Calculated properties

SnBr₂ (tin(II) bromide) in Pnma, on the lattice of SnCl2 / DFT (LDA) / m_e* 0.45 m0
rock-salt cesium fluoride, at 2 GPa / WC / m_e* 0.39 m0